Within PBE, AuCoAs2 (space group P-3m1) (-1.5% biaxial strain in the (10-10) plane) is found to have a unit-cell parameter c of 5.248 Å, a mass density of 9.959 g/cm³, a mean nearest-neighbour distance of 2.473 Å, a smallest first-neighbour distance of cobalt of 2.422 Å, a longest Co–neighbour distance in the first coordination sphere of 2.624 Å and a lattice strain perpendicular to the (10-10) planes of 2.268 %. Within PBEsol, ordered Cd0.4Zn0.6S (space group R3m, #160) (-3% equibiaxial strain in (11-20)) is found to have a unit-cell parameter c of 47.08 Å, a mass density of 4.649 g/cm³, a mean nearest-neighbour distance of 2.330 Å, a smallest first-neighbour distance of zinc of 2.286 Å, a longest Zn–neighbour distance in the first coordination sphere of 2.362 Å and a lattice strain perpendicular to the (11-20) planes of 3.319 %. Within PBEsol, ordered In0.5Al1.5O3 (space group R3, #146) (+1.5% equibiaxial strain in (10-10)) is found to have a unit-cell parameter c of 13.54 Å, a mass density of 4.982 g/cm³, a mean nearest-neighbour distance of 1.910 Å, a smallest first-neighbour distance of indium of 2.072 Å, a longest In–neighbour distance in the first coordination sphere of 2.308 Å and a lattice strain perpendicular to the (10-10) planes of -0.995 %. CdPbSSe (space group R3m, #160) (-2% equibiaxial strain in (10-10)) was studied in PBEsol, where its unit-cell parameter c equals 19.51 Å, its mass density equals 7.632 g/cm³, its mean nearest-neighbour distance equals 2.779 Å, its smallest first-neighbour distance of sulfur equals 2.698 Å, its longest S–neighbour distance in the first coordination sphere equals 2.950 Å and its lattice strain perpendicular to the (10-10) planes equals 2.178 %. TaWCo6 (space group P-6m2) (-1% biaxial strain in the (10-10) plane) was studied in PBE, where its unit-cell parameter c equals 4.083 Å, its mass density equals 12.83 g/cm³, its mean nearest-neighbour distance equals 2.474 Å, its smallest first-neighbour distance of tantalum equals 2.542 Å, its longest Ta–neighbour distance in the first coordination sphere equals 2.578 Å and its lattice strain perpendicular to the (10-10) planes equals 0.762 %. Within PBEsol, 2H-AuAlO2 (space group P63/mmc) (-0.5% biaxial strain in the (0001) plane) (remark: doubtful) is found to have a unit-cell parameter c of 12.30 Å. CuGaO2 (copper gallium oxide) (space group P4mm, #99) was studied in PBE+D3(BJ) (remark: doubtful), where its unit-cell parameter c equals 3.185 Å. Within PBE, SrGaGeH (space group P3m1) (-2% biaxial strain in the (10-10) plane) is found to have a unit-cell parameter c of 4.928 Å, a mass density of 5.001 g/cm³, a mean nearest-neighbour distance of 2.142 Å, a smallest first-neighbour distance of hydrogen of 1.794 Å, a longest H–neighbour distance in the first coordination sphere of 1.794 Å and a lattice strain perpendicular to the (10-10) planes of 0.945 %.